Rb4Pb3P4S15 (P1); GGA-PBEsol; calculated least direct gap 2.11 eV
Na3PO4 (I-42m); HSE; calculated least direct gap 5.89 eV
Fe(TeO3)F (P21/c); r2SCAN+rVV10; calculated least direct gap 1.95 eV
NbI2Br2 (C2/m); HSE; calculated least direct gap 0.71 eV
RbLaTiO4 (P4/nmm); r2SCAN+rVV10; calculated least direct gap 3.00 eV
Rh3PS4 (Cc); HSE; calculated least direct gap 1.46 eV
RbBe2F5 (P321); HSE; calculated least direct gap 9.21 eV; density 2.71 g/cm³; energy above competing phases -10 meV/atom
Mg3PoSe2 (P63/mmc); HSE; calculated least direct gap 1.13 eV
PbBr3 (Fm-3m); HSE; calculated least direct gap 0.70 eV; density 4.07 g/cm³
KPaF6 (Cmme); HSE; calculated least direct gap 6.46 eV
VTcF6 (R-3); HSE; calculated least direct gap 1.77 eV; density 3.68 g/cm³
Rb2KTlTe4 (Pm); HSE; calculated least direct gap 1.53 eV
La2O2(CO3) (Ama2); r²SCAN; calculated least direct gap 4.37 eV
YAg2BS4 (I-42m); HSE; calculated least direct gap 0.88 eV
Pr4Co2O9 (P2); r2SCAN+U (remark: 4f levels left out); calculated least direct gap 1.50 eV
LaIBr2 (Cmcm); HSE; calculated least direct gap 3.32 eV
KNa2AuO2 (Pnnm); r²SCAN; calculated least direct gap 2.60 eV
MgV2O6 (I4/mmm); r2SCAN+U; calculated least direct gap 3.41 eV
RbLuS2 (P63/mmc); HSE; calculated least direct gap 4.15 eV
BaPb2O4 (C2/m); r²SCAN; calculated least direct gap 2.16 eV
AgSnF6 (P21/c); r²SCAN; calculated least direct gap 0.97 eV
LaV2OF5 (P4/mmm); r2SCAN+U; calculated least direct gap 1.12 eV
ordered Na0.25Li0.75Cl (Pm-3m); GGA-PBE; calculated least direct gap 5.76 eV
CsSrBrCl2 (Cmcm); HSE; calculated least direct gap 6.09 eV